{"formula": "alpha-uranium trioxide", "sg": "P3̄m1", "xc": "LDA+U", "energy per atom referenced to the P212121 structure [meV/atom]": 55.15}
{"formula": "orthorhombic germane (GeH₄)", "sg": "Cmcm", "xc": "r2SCAN", "remark": "doubtful: it includes the strain energy of another functional's geometry", "energy per atom referenced to the P212121 structure [meV/atom]": 244.3}